According to DFT (PBE), Zr4Nb2C3N3 (P-3m1) (+2.4% [11-20] uniaxial strain) has a calculated band gap of 0.00 eV.
According to DFT (PBE), cubic perovskite RbCdF3 (lattice fixed to that of KCdF3) has a calculated band gap of 3.19 eV.